Simulation summary

r²SCAN with semicore states run on amorphous-phase InGaZnO4, In atom (bonded to 6 O at 2.10 to 2.43 Å) (the higher in coupling of 2 such), quenched, defect-free, sample ID 6 (remark: such values missed their lab check, which had only other elements; a learned potential made the glass) finished: QCC C_Q for In-115 = 201 MHz